Simulation summary

Q: What does a constant relaxation time in r²SCAN with spin-orbit coupling give for chalcopyrite CuGaSe₂ (I-42d, No. 122) (temperature: 300, doping: 20)?
A: The Seebeck coefficient at room temperature and a hole concentration of 10²⁰ cm⁻³ in the constant relaxation time approximation is 148 uV/K.